Calculated properties

## molybdenum disilicide (space group I4/mmm, tetragonal), chlorine diffusing interstitially, Cl displacing Si from its site, rate-limiting saddle for in-plane diffusion in (001), 3 Si and 3 Mo neighbours, host Si pushed off ideal sites
r2SCAN results
shortest Cl-Si distance: 2.16 Å
shortest Cl-Mo distance: 2.45 Å
distance of Cl from the nearest ideal Si site (a vacated one): 0.40 Å